Calculated properties

RPBE gives the (110) surface plane of 3C-gallium monophosphide (3.8 Å thick film) a VBM depth below vacuum of 5.41 eV. When the (110) surface of GaP (F-43m) is measured, the ionisation energy is 5.98 eV (single crystal, (110) face, 1x1 surface).